crystal  system  functional  remark  result
amorphous In-Ga oxide (In:Ga = 3:1)  O atom (bonded to 4 In; 3.75 Å from the defect) at interstitial H (charge +1; as a hydroxyl; nearest metals In at 2.4 Å, In at 2.6 Å, Ga at 2.8 Å, In at 2.8 Å and In at 3.0 Å)  LAK on r²SCAN geometries  such values missed their lab check; a learned potential made the glass; includes a lasting rearrangement of the glass  NQCC C_Q for ¹⁷O -1.27 MHz
a-In–Ga–Zn–O with cation ratio In:Ga:Zn = 2:3:1  O atom (bonded to 1 In and 2 Ga; 3.55 Å from the defect) at interstitial H (charge -1; as a hydroxyl; nearest metals Zn at 2.4 Å, Zn at 2.5 Å, In at 2.6 Å, Ga at 2.9 Å and Ga at 3.3 Å)  HSE06 on r²SCAN geometries  such values missed their lab check; a learned potential made the glass; metals trap two of the electrons, and in HSE06 such forms are almost never as stable as charge +1; includes a lasting rearrangement of the glass  NQCC C_Q for ¹⁷O 4.64 MHz
a-InGaO (In:Ga = 1:1)  O atom (bonded to 2 In and 1 Ga; 2.31 Å from the defect) at interstitial H (charge -1; as a hydroxyl; nearest metals Ga at 2.6 Å, In at 2.7 Å, In at 2.9 Å, In at 2.9 Å and Ga at 2.9 Å)  r2SCAN  such values missed their lab check; a learned potential made the glass; metals trap two of the electrons, and in HSE06 such forms are almost never as stable as charge +1  NQCC C_Q for ¹⁷O 5.85 MHz; asymmetry parameter of the nuclear quadrupole interaction 0.16
a-GaZnO (Ga:Zn = 5:1)  O atom (bonded to 3 Ga; 3.15 Å from the defect) at interstitial H (charge +1; as a hydroxyl; nearest metals Ga at 2.3 Å, Ga at 2.4 Å, Ga at 2.7 Å, Ga at 2.9 Å and Ga at 3.0 Å)  HSE06 on r²SCAN geometries  such values missed their lab check; a learned potential made the glass  NQCC C_Q for ¹⁷O 5.33 MHz
amorphous In-Ga-Zn oxide (In:Ga:Zn = 2:1:3)  O atom (bonded to 1 In and 3 Zn; 3.67 Å from the defect) at an O vacancy holding two H (charge 0; as two H on metals; the missing O was bonded to 4 In; nearest metals In at 2.2 Å, In at 2.3 Å, In at 2.4 Å, In at 2.8 Å and Zn at 3.0 Å)  LAK on r²SCAN geometries  such values missed their lab check; a learned potential made the glass  NQCC C_Q for ¹⁷O -2.62 MHz
a-InZnO (In:Zn = 2:1)  O atom (bonded to 3 In and 1 Zn at 1.99 to 2.31 Å), defect-free, quenched sample 8  r²SCAN with semicore states  such values missed their lab check; a learned potential made the glass; the sign means little, as η is near 1  NQCC C_Q for ¹⁷O 2.53 MHz
a-InGaO (In:Ga = 2:1)  O atom (bonded to 1 In and 2 Ga; 2.89 Å from the defect) at interstitial H (charge -1; as H on metal; nearest metals Ga at 1.6 Å, In at 2.5 Å, In at 2.8 Å, In at 3.0 Å and Ga at 3.2 Å)  LAK on r²SCAN geometries  such values missed their lab check; a learned potential made the glass; usually not the lowest form at this charge  NQCC C_Q for ¹⁷O 5.01 MHz
a-In–Ga–Zn–O with cation ratio In:Ga:Zn = 3:1:2  O atom (bonded to 1 In, 1 Ga and 2 Zn; 3.01 Å from the defect) at an O vacancy with one H 4.0 Å away (charge -1; as H on metal; the missing O was bonded to 2 In and 2 Zn; the metals nearest to the vacant site are In at 1.3 Å, In at 1.7 Å, In at 2.8 Å, Zn at 3.8 Å and Ga at 3.8 Å)  HSE06 on r²SCAN geometries  such values missed their lab check; a learned potential made the glass; metals trap two of the electrons, and in HSE06 such forms are almost never as stable as charge +1  NQCC C_Q for ¹⁷O -2.87 MHz
amorphous InGaZnO4  O atom (bonded to 2 Ga and 1 Zn; 2.87 Å from the defect) at interstitial H (charge -1; as H on metal; nearest metals In at 1.8 Å, In at 2.2 Å, Zn at 2.4 Å, Ga at 3.1 Å and Ga at 3.3 Å)  r2SCAN  such values missed their lab check; a learned potential made the glass; usually not the lowest form at this charge; includes a lasting rearrangement of the glass  NQCC C_Q for ¹⁷O 5.93 MHz; asymmetry parameter of the nuclear quadrupole interaction 0.35
a-InGaO (In:Ga = 1:5)  O atom (bonded to 3 Ga; 3.69 Å from the defect) at an O vacancy (charge 0; the missing O was bonded to 1 In and 2 Ga; nearest metals Ga at 1.3 Å, Ga at 1.8 Å, In at 2.4 Å, Ga at 3.3 Å and Ga at 3.6 Å)  HSE06 on r²SCAN geometries  such values missed their lab check; a learned potential made the glass  NQCC C_Q for ¹⁷O 5.44 MHz
Ga2O3 with an amorphous structure  O atom (bonded to 3 Ga; 2.74 Å from the defect) (the lower in coupling of 2 such) at interstitial H (charge -1; as H on metal; nearest metals Ga at 1.6 Å, Ga at 1.8 Å, Ga at 2.8 Å, Ga at 2.8 Å and Ga at 3.0 Å)  HSE06 on r²SCAN geometries  such values missed their lab check; a learned potential made the glass; usually not the lowest form at this charge; includes a lasting rearrangement of the glass  NQCC C_Q for ¹⁷O 4.99 MHz
a-GaZnO (Ga:Zn = 1:1)  O atom (bonded to 1 Ga and 3 Zn; 3.34 Å from the defect) at interstitial H (charge -1; as a hydroxyl; nearest metals Ga at 2.5 Å, Zn at 2.6 Å, Zn at 2.8 Å, Zn at 2.8 Å and Ga at 3.1 Å)  r2SCAN  such values missed their lab check; a learned potential made the glass; metals trap two of the electrons; includes a lasting rearrangement of the glass; the sign means little, as η is near 1  NQCC C_Q for ¹⁷O 1.64 MHz; asymmetry parameter of the nuclear quadrupole interaction 0.98
a-InGaO (In:Ga = 1:2)  O atom (bonded to 1 In and 2 Ga; 2.93 Å from the defect) at an O vacancy holding two H (charge +2; as one H on metal and a hydroxyl; the missing O was bonded to 1 In and 2 Ga; nearest metals Ga at 1.9 Å, In at 2.2 Å, Ga at 2.5 Å, Ga at 2.8 Å and Ga at 3.6 Å)  HSE06 on r²SCAN geometries  such values missed their lab check; a learned potential made the glass  NQCC C_Q for ¹⁷O 5.40 MHz
a-GaZnO (Ga:Zn = 2:1)  O atom (bonded to 2 Ga and 1 Zn; 2.95 Å from the defect) at an O vacancy (charge +2; the missing O was bonded to 2 Ga and 1 Zn; nearest metals Zn at 2.6 Å, Zn at 3.0 Å, Ga at 3.1 Å, Ga at 3.2 Å and Ga at 3.6 Å)  LAK on r²SCAN geometries  such values missed their lab check; a learned potential made the glass  NQCC C_Q for ¹⁷O -5.67 MHz
amorphous In-Ga-Zn oxide (In:Ga:Zn = 1:4:1)  O atom (bonded to 3 Ga and 1 Zn; 2.94 Å from the defect) at an O vacancy (charge +2; the missing O was bonded to 2 Ga and 1 Zn; nearest metals Ga at 2.3 Å, Zn at 2.4 Å, Ga at 2.6 Å, Ga at 3.5 Å and Ga at 3.6 Å)  LAK on r²SCAN geometries  such values missed their lab check; a learned potential made the glass  NQCC C_Q for ¹⁷O 4.20 MHz
a-In–Ga–Zn–O with cation ratio In:Ga:Zn = 3:1:1  O atom (bonded to 2 In, 1 Ga and 1 Zn; 2.86 Å from the defect) at an O vacancy holding two H (charge 0; as two H on metals; the missing O was bonded to 1 In and 2 Ga; nearest metals Ga at 2.0 Å, Ga at 2.2 Å, In at 2.7 Å, In at 3.4 Å and In at 3.6 Å)  HSE06 on r²SCAN geometries  such values missed their lab check; a learned potential made the glass  NQCC C_Q for ¹⁷O -2.37 MHz